First-principles data

Within r²SCAN, an H atom (of a hydroxyl; nearest O at 0.969 and 2.64 Å; its O has Zn at 2.03 Å (which has 4 O), Zn at 2.05 Å (4 O), In at 2.15 Å (5 O)) at an O vacancy holding two H (charge +2; as one H on metal and a hydroxyl; the missing O was bonded to 2 Ga and 1 Zn; nearest metals Ga at 1.8 Å, Zn at 2.0 Å, Ga at 2.7 Å, Zn at 3.1 Å and Zn at 3.6 Å) in a-InGaZnO4 at a low density of 5.24 g/cm³ (remark: such values missed their lab check, which had only other elements; a learned potential made the glass) is found to have a ²H QCC (C_Q) of 0.292 MHz and an asymmetry parameter η of the electric field gradient tensor of 0.04.